First-principles data

OsLiF6 (R-3), Cl replacing F (Cl_F), 4.17% Cl doping by TASK -> total spin moment per cell 12 Bohr magnetons, maximum site-projected spin moment 2.453 Bohr magnetons
Hg2Cd2SSe3 (P3m1), neutral Se vacancy (V_Se) (site 2 of 3), supercell of 32 atoms by HSE -> computed width of the largest electronic gap close to EF 1.393 eV, computed E_gap (HOMO-LUMO) 1.393 eV
BiInO4 (Cmmm), N replacing O (N_O) (next to 2 Bi and 1 In), 1 out of 16 by LDA -> computed E_gap (HOMO-LUMO) 0.000 eV
NbNaK2O4 (I-4), (100) surface plane, 14.3 Å thick film by HSE12s -> computed E_gap 4.87 eV
MnZn2PN4 (Fmm2), Al replacing Zn (Al_Zn), 1 out of 8 by r2SCAN+rVV10 -> energy of substitution -2.84 eV
Hf2S (P63/mmc), Mg substituting for Hf, 1 in 16 by r2SCAN+rVV10 -> electronic DOS in a window of about ±0.4 eV centered on the Fermi energy 0.300 states/eV per atom
Ba2Ti3Se8 (C2/m), (110) surface, 19.8 Å film by HSE -> electron affinity 3.49 eV
Pt3RhNb4 (P4/mmm) by HSE -> electronic DOS in a window of about ±0.4 eV centered on the Fermi energy 0.515 states/eV per atom
CuBaSe2 (P4/nmm), (100) surface plane, 9.1 Å thick film by MS1 -> workfunction 4.57 eV
ZrCoSi (P21/m), (010) surface, 3.8 Å film by HSE (remark: doubtful) -> electron affinity 2.91 eV
NbScO4 (I41/a) by SevenNet-l3i5 (machine-learned potential) -> volume per atom 11.4 Å^3/atom
RhSc4Mg3 (P4/mmm), (110) surface plane, 11.5 Å thick film by r²SCAN (remark: doubtful: the cells may be in different spin or electronic states, so their differences needn't come from the stated change) -> net spin moment 0.02 μ_B/atom
AlMn2W (Fm-3m) by LDA -> net spin moment 0.22 μ_B/atom
Al7Ag2Y3 (C2/m), Ga replacing Al (Ga_Al) (6-fold site), 1 out of 21 by r2SCAN+SOC -> electronic DOS in a window of about ±0.4 eV centered on the Fermi energy 0.336 states/eV per atom
MgN6 (Fddd) by r²SCAN -> isotropic Poisson ratio (VRH) 0.278, longitudinal sound velocity vl (polycrystalline) 4.063 km s⁻¹, transverse elastic wave velocity in the polycrystal 2.254 km s⁻¹, Debye temperature from elastic constants 294.4 K
MgTe (P42/mnm), (100) surface, 15.5 Å film by revTPSS -> electron affinity 3.55 eV
MoNbS3Se (Pm), two-dimensional crystal, 1L by HSE03 -> computed E_gap 0.00 eV
ZnCd3S3Te (R3m), Se replacing Te (Se_Te), 1 out of 4 by r2SCAN+D4 -> computed width of the largest electronic gap close to EF 1.285 eV, computed E_gap (HOMO-LUMO) 1.285 eV
ZrHfAs2S2 (C2), neutral H in an interstitial position (H_i), 30-site supercell, all Δμ = 0 relative to the elemental phases by PET-OMAD-S (machine-learned potential) -> formation energy 0.41 eV
MgYPd5P2 (P4/mmm) by LDA (remark: doubtful: it includes the strain energy of another functional's geometry) -> formation enthalpy -0.91 eV atom⁻¹
La6CN2 (P-1), (110) surface, 12.4 Å film by r²SCAN (remark: doubtful: the cells may differ in a second way, such as a distortion that only some of them made, so their differences needn't come from the stated change) -> electronic DOS in a window of about ±0.2 eV centered on the Fermi energy 1.056 states/eV per atom
Ga2V8C3N3 (P-3m1) by AM05 -> electronic DOS in a window of about ±0.4 eV centered on the Fermi energy 0.614 states/eV per atom
FeCa3N3 (Cmcm), (001) surface plane, 12.4 Å thick film by MS1 (remark: doubtful: it includes the strain energy of another functional's geometry) -> surface formation energy 0.81 J/m2
Cr3Si-type PtTi3, Mo replacing Pt (Mo_Pt), 1 out of 8 by LDA -> electronic DOS in a window of about ±0.4 eV centered on the Fermi energy 1.315 states/eV per atom